Computed values

compound  case  method  remark  NQCC C_Q for ¹⁷O [MHz]
amorphous In-Zn-O with In:Zn = 1:5  O atom (bonded to 1 In and 3 Zn; 2.62 Å from the defect) (the lower in coupling of 2 such) at an O vacancy with one H 2.7 Å away (charge -1; as H on metal; the missing O was bonded to 4 Zn; the metals nearest to the vacant site are Zn at 1.6 Å, Zn at 1.7 Å, Zn at 1.7 Å, Zn at 2.8 Å and Zn at 3.1 Å)  HSE06 on r2SCAN geometries  such values missed their lab check; a learned potential made the glass; metals trap two of the electrons, and in HSE06 such forms are almost never as stable as charge +1  1.18